DFT results

compound, space group, method, 5d-projected local density of states at the Fermi level per eV per lanthanum atom, 4f-projected local density of states at the Fermi level per eV per lanthanum atom, 3d-projected local density of states at the Fermi level per eV per scandium atom, 4d-projected local density of states at the Fermi level per eV per palladium atom, 3p-projected local density of states at the Fermi level per eV per aluminum atom
Al3 La2 Pd4 Sc1, P-4m2, r²SCAN, 0.96, 0.091, 0.83, 0.20, 0.69